Within PBEsol, a Sb atom occupying an As lattice site in La$_5$In$_2$As (I4/mcm) (sublattice concentration 1/4) is found to have an energy of substitution of 0.00 eV.
A Cl atom occupying a Te lattice site (site 4 of 4) in Pb$_7$SSe$_2$Te$_4$ (P1) (sublattice concentration 1/8) was studied in PBEsol, where its energy of substitution equals -0.62 eV.
Within r2SCAN, a P atom occupying a S lattice site in Sc$_4$ZnS$_2$ (P2$_1$/m) (sublattice concentration 1/8) is found to have an energy of substitution of 0.98 eV.
Zn substituting for Au (site 4 of 5) in Sr4Au5Ge3 (Cm) (1 in 15) was studied in HSE06, where its energy of substitution equals 0.52 eV.